Within DFT-PBEsol, Zr2NbRu3Si3 in Amm2 (-3% uniaxial strain along [010], other dimensions held) is found to have an average nearest-neighbor distance of 2.510 Å, a min. Zr–1NN distance of 2.704 Å and a longest Zr–neighbour distance in the first coordination sphere of 3.030 Å. Within DFT-PBEsol, AlYLa2O6 in R-3, No. 148 (at the lattice parameters of La2ScAlO6) is found to have an average nearest-neighbor distance of 1.987 Å and an average of the 6 shortest interatomic distances from the Y site of 2.144 Å. MnFeCo2Ni4 in P-4m2 (on the lattice of MnFeNi4Pt2) was studied in DFT-PBE, where its average nearest-neighbor distance equals 2.589 Å and its average of the 12 shortest interatomic distances from the Co site equals 2.616 Å. NbTaB2 in Amm2, No. 38 (uniaxial [100] strain of +3%, laterally clamped) was studied in DFT-PBEsol, where its average nearest-neighbor distance equals 2.174 Å, its min. Ta–1NN distance equals 2.416 Å and its longest Ta–neighbour distance in the first coordination sphere equals 2.549 Å. Within DFT-PBE, GaIn2PSb2 in P3m1, No. 156 (at the lattice parameters of In2GaAsSb2) is found to have an average nearest-neighbor distance of 2.680 Å and an average of the 4 shortest interatomic distances from the P site of 2.681 Å. Within DFT-r2SCAN, Lu2La2N3F3 in Pm, No. 6 (+2% biaxial strain parallel to (001), zero out-of-plane strain) is found to have an average nearest-neighbor distance of 2.322 Å, a min. La–1NN distance of 2.334 Å and a longest La–neighbour distance in the first coordination sphere of 2.766 Å. Within DFT-PBE, NbTaLi2S6 in R3, No. 146 (+2% biaxial strain parallel to (0001), zero out-of-plane strain) is found to have an average nearest-neighbor distance of 2.384 Å, a min. Nb–1NN distance of 2.328 Å and a longest Nb–neighbour distance in the first coordination sphere of 2.671 Å. Within DFT-PBE, Pb2TeS in P4/mmm, No. 123 (shear strain of +5.4% between the [110] and [001] directions) is found to have an average nearest-neighbor distance of 3.160 Å, a min. S–1NN distance of 3.160 Å and a longest S–neighbour distance in the first coordination sphere of 3.161 Å. A sheet of TiSnS4 (on the lattice of ZrSnS4) was studied in DFT-PBE, where its average nearest-neighbor distance equals 2.510 Å, its distance between the outermost atomic planes equals 2.805 Å and its average of the 6 shortest interatomic distances from the Ti site equals 2.493 Å. Within DFT-PBEsol, In3Au in P6_3/mmc, No. 194 (at the lattice parameters of NiIn3) is found to have an average nearest-neighbor distance of 2.767 Å and an average of the 8 shortest interatomic distances from the Au site of 2.800 Å. A free-standing 2D crystal of lanthanum dibromide (LaBr2) (+2% in-plane biaxial strain) was studied in DFT-PBE, where its average nearest-neighbor distance equals 3.076 Å, its distance between the outermost atomic planes equals 3.739 Å, its min. La–1NN distance equals 3.076 Å and its longest La–neighbour distance in the first coordination sphere equals 3.076 Å. tantalum pentoxide (Ta2O5) in Pmmn, No. 59 (at the lattice parameters of V2O5) was studied in DFT-r2SCAN, where its average nearest-neighbor distance equals 1.824 Å and its average of the 5 shortest interatomic distances from the Ta site equals 1.916 Å.